Simulation summary

We ran DFT (r2SCAN) on SrRu2Ge2 (space group I4/mmm) (remark: metallic, and in good metals electrons carry most of the heat) and found that its electronic thermal conductivity by Wiedemann Franz at 300 K is 26 W/(m K), its bulk over shear modulus is 1.45, its longitudinal sound speed is 4.62 km/s, its transverse sound speed is 2.77 km/s, its mean sound speed is 3.06 km/s, its Debye temperature is 340 K and its minimum lattice thermal conductivity is 0.79 W/(m K).
We ran DFT (r2SCAN) on VZr2Si2 (space group P4/mbm, #127) (remark: metallic, and in good metals electrons carry most of the heat) and found that its electronic thermal conductivity by Wiedemann Franz at 300 K is 34 W/(m K), its bulk over shear modulus is 1.46, its longitudinal sound speed is 7.02 km/s, its transverse sound speed is 4.20 km/s, its mean sound speed is 4.65 km/s, its Debye temperature is 537 K and its minimum lattice thermal conductivity is 1.3 W/(m K).
When EuIrSn2 (space group Cmcm) is calculated with DFT (r2SCAN) (remark: metallic, and in good metals electrons carry most of the heat), the electronic thermal conductivity by Wiedemann Franz at 300 K (PBEsol) is 22 W/(m K), the bulk over shear modulus is 1.87, the longitudinal sound speed is 3.59 km/s, the transverse sound speed is 2.00 km/s, the mean sound speed is 2.23 km/s, the Debye temperature is 233 K and the minimum lattice thermal conductivity is 0.52 W/(m K).
When Pd2AuIn (space group P4/mmm) is calculated with DFT (r2SCAN) (remark: metallic, and in good metals electrons carry most of the heat), the electronic thermal conductivity by Wiedemann Franz at 300 K is 71 W/(m K), the bulk over shear modulus is 2.74, the longitudinal sound speed is 4.18 km/s, the transverse sound speed is 2.07 km/s, the mean sound speed is 2.32 km/s, the Debye temperature is 271 K and the minimum lattice thermal conductivity is 0.71 W/(m K).
We ran DFT (r2SCAN) on ErPdAl (space group P-62m) (remark: metallic, and in good metals electrons carry most of the heat) and found that its electronic thermal conductivity by Wiedemann Franz at 300 K is 24 W/(m K), its bulk over shear modulus is 3.13, its longitudinal sound speed is 4.21 km/s, its transverse sound speed is 1.99 km/s, its mean sound speed is 2.24 km/s, its Debye temperature is 249 K and its minimum lattice thermal conductivity is 0.63 W/(m K).
When SrAuGe3 (space group I4mm) is calculated with DFT (r2SCAN) (remark: metallic, and in good metals electrons carry most of the heat), the electronic thermal conductivity by Wiedemann Franz at 300 K is 31 W/(m K), the bulk over shear modulus is 2.54, the longitudinal sound speed is 3.81 km/s, the transverse sound speed is 1.94 km/s, the mean sound speed is 2.17 km/s, the Debye temperature is 232 K and the minimum lattice thermal conductivity is 0.55 W/(m K).
We ran r2SCAN+rVV10 on Pd2NbTe3 (space group P21/m, #11) (remark: metallic, and in good metals electrons carry most of the heat) and found that its electronic thermal conductivity by Wiedemann Franz at 300 K (r2SCAN) is 5.6 W/(m K), its bulk over shear modulus is 1.93, its longitudinal sound speed is 2.87 km/s, its transverse sound speed is 1.59 km/s, its mean sound speed is 1.77 km/s, its Debye temperature is 181 K and its minimum lattice thermal conductivity is 0.40 W/(m K).
When TiTaNb6 (space group Amm2) is calculated with DFT (r2SCAN) (remark: metallic, and in good metals electrons carry most of the heat), the electronic thermal conductivity by Wiedemann Franz at 300 K is 16 W/(m K), the bulk over shear modulus is 4.94, the longitudinal sound speed is 4.83 km/s, the transverse sound speed is 1.93 km/s, the mean sound speed is 2.19 km/s, the Debye temperature is 249 K and the minimum lattice thermal conductivity is 0.71 W/(m K).
We ran r2SCAN+rVV10 on In4As3S (space group I-42m, #121) (remark: metallic, and in good metals electrons carry most of the heat) and found that its electronic thermal conductivity by Wiedemann Franz at 300 K (r2SCAN) is 16 W/(m K), its bulk over shear modulus is 4.37, its longitudinal sound speed is 3.65 km/s, its transverse sound speed is 1.53 km/s, its mean sound speed is 1.73 km/s, its Debye temperature is 168 K and its minimum lattice thermal conductivity is 0.40 W/(m K).
We ran DFT (r2SCAN) on Ag2CuMg4 (space group R-3m, #166) (remark: metallic, and in good metals electrons carry most of the heat) and found that its electronic thermal conductivity by Wiedemann Franz at 300 K is 110 W/(m K), its bulk over shear modulus is 2.14, its longitudinal sound speed is 4.48 km/s, its transverse sound speed is 2.41 km/s, its mean sound speed is 2.69 km/s, its Debye temperature is 300 K and its minimum lattice thermal conductivity is 0.73 W/(m K).
When GaZn4Rh5 (space group P4/mmm, #123) is calculated with DFT (r2SCAN) (remark: metallic, and in good metals electrons carry most of the heat), the electronic thermal conductivity by Wiedemann Franz at 300 K is 150 W/(m K), the bulk over shear modulus is 2.24, the longitudinal sound speed is 5.51 km/s, the transverse sound speed is 2.91 km/s, the mean sound speed is 3.26 km/s, the Debye temperature is 409 K and the minimum lattice thermal conductivity is 1.1 W/(m K).
When Tl2Pd3S2 (space group R-3m, #166) is calculated with DFT (r2SCAN) (remark: metallic, and in good metals electrons carry most of the heat), the electronic thermal conductivity by Wiedemann Franz at 300 K is 11 W/(m K), the bulk over shear modulus is 3.56, the longitudinal sound speed is 3.00 km/s, the transverse sound speed is 1.36 km/s, the mean sound speed is 1.53 km/s, the Debye temperature is 167 K and the minimum lattice thermal conductivity is 0.43 W/(m K).
When SnMgSc2 (space group P4/mmm, #123) is calculated with DFT (r2SCAN) (remark: metallic, and in good metals electrons carry most of the heat), the electronic thermal conductivity by Wiedemann Franz at 300 K is 28 W/(m K), the bulk over shear modulus is 1.50, the longitudinal sound speed is 5.38 km/s, the transverse sound speed is 3.20 km/s, the mean sound speed is 3.54 km/s, the Debye temperature is 375 K and the minimum lattice thermal conductivity is 0.83 W/(m K).
We ran DFT (r2SCAN) on La12Ni6Zn (space group Im-3) (remark: metallic, and in good metals electrons carry most of the heat) and found that its electronic thermal conductivity by Wiedemann Franz at 300 K is 2.6 W/(m K), its bulk over shear modulus is 2.89, its longitudinal sound speed is 2.90 km/s, its transverse sound speed is 1.41 km/s, its mean sound speed is 1.59 km/s, its Debye temperature is 156 K and its minimum lattice thermal conductivity is 0.35 W/(m K).
We ran DFT (r2SCAN) on Co2TaB4 (space group Immm, #71) (remark: metallic, and in good metals electrons carry most of the heat) and found that its electronic thermal conductivity by Wiedemann Franz at 300 K is 89 W/(m K), its bulk over shear modulus is 1.47, its longitudinal sound speed is 7.84 km/s, its transverse sound speed is 4.68 km/s, its mean sound speed is 5.18 km/s, its Debye temperature is 761 K and its minimum lattice thermal conductivity is 2.3 W/(m K).
When Sn2Al3RhSc3 (space group P-62m, #189) is calculated with DFT (r2SCAN) (remark: metallic, and in good metals electrons carry most of the heat), the electronic thermal conductivity by Wiedemann Franz at 300 K is 22 W/(m K), the bulk over shear modulus is 1.47, the longitudinal sound speed is 5.84 km/s, the transverse sound speed is 3.49 km/s, the mean sound speed is 3.86 km/s, the Debye temperature is 427 K and the minimum lattice thermal conductivity is 0.99 W/(m K).
We ran DFT (r2SCAN) on Al4PdSi (space group R-3m, #166) (remark: metallic, and in good metals electrons carry most of the heat) and found that its electronic thermal conductivity by Wiedemann Franz at 300 K is 50 W/(m K), its bulk over shear modulus is 2.67, its longitudinal sound speed is 6.23 km/s, its transverse sound speed is 3.11 km/s, its mean sound speed is 3.49 km/s, its Debye temperature is 401 K and its minimum lattice thermal conductivity is 1.0 W/(m K).
When PdNb3 (space group Cmmm, #65) is calculated with DFT (r2SCAN) (remark: metallic, and in good metals electrons carry most of the heat), the electronic thermal conductivity by Wiedemann Franz at 300 K is 38 W/(m K), the bulk over shear modulus is 3.13, the longitudinal sound speed is 5.34 km/s, the transverse sound speed is 2.53 km/s, the mean sound speed is 2.85 km/s, the Debye temperature is 329 K and the minimum lattice thermal conductivity is 0.87 W/(m K).
When hexagonal Pd2Ge (space group P-62m, #189) is calculated with DFT (r2SCAN) (remark: metallic, and in good metals electrons carry most of the heat), the electronic thermal conductivity by Wiedemann Franz at 300 K is 44 W/(m K), the bulk over shear modulus is 3.90, the longitudinal sound speed is 4.63 km/s, the transverse sound speed is 2.02 km/s, the mean sound speed is 2.28 km/s, the Debye temperature is 275 K and the minimum lattice thermal conductivity is 0.79 W/(m K).
We ran DFT (r2SCAN) on PdCoP (space group P4/nmm, #129) (remark: metallic, and in good metals electrons carry most of the heat) and found that its electronic thermal conductivity by Wiedemann Franz at 300 K is 30 W/(m K), its bulk over shear modulus is 2.74, its longitudinal sound speed is 5.80 km/s, its transverse sound speed is 2.88 km/s, its mean sound speed is 3.23 km/s, its Debye temperature is 415 K and its minimum lattice thermal conductivity is 1.2 W/(m K).
We ran DFT (r2SCAN) on Ga2Zn3Cu4 (space group R-3m, #166) (remark: metallic, and in good metals electrons carry most of the heat) and found that its electronic thermal conductivity by Wiedemann Franz at 300 K is 100 W/(m K), its bulk over shear modulus is 3.19, its longitudinal sound speed is 4.48 km/s, its transverse sound speed is 2.11 km/s, its mean sound speed is 2.37 km/s, its Debye temperature is 296 K and its minimum lattice thermal conductivity is 0.85 W/(m K).
When SnAlNb4C2 (space group P-6m2, #187) is calculated with DFT (r2SCAN) (remark: metallic, and in good metals electrons carry most of the heat), the electronic thermal conductivity by Wiedemann Franz at 300 K is 27 W/(m K), the bulk over shear modulus is 1.73, the longitudinal sound speed is 6.47 km/s, the transverse sound speed is 3.70 km/s, the mean sound speed is 4.11 km/s, the Debye temperature is 494 K and the minimum lattice thermal conductivity is 1.3 W/(m K).
We ran DFT (r2SCAN) on Pd16S7 (space group I-43m) (remark: metallic, and in good metals electrons carry most of the heat) and found that its electronic thermal conductivity by Wiedemann Franz at 300 K is 3.8 W/(m K), its bulk over shear modulus is 4.15, its longitudinal sound speed is 4.64 km/s, its transverse sound speed is 1.98 km/s, its mean sound speed is 2.24 km/s, its Debye temperature is 265 K and its minimum lattice thermal conductivity is 0.76 W/(m K).
We ran DFT (r2SCAN) on Pd2YSi2 (space group I4/mmm, #139) (remark: metallic, and in good metals electrons carry most of the heat) and found that its electronic thermal conductivity by Wiedemann Franz at 300 K is 52 W/(m K), its bulk over shear modulus is 2.38, its longitudinal sound speed is 5.62 km/s, its transverse sound speed is 2.91 km/s, its mean sound speed is 3.26 km/s, its Debye temperature is 378 K and its minimum lattice thermal conductivity is 0.96 W/(m K).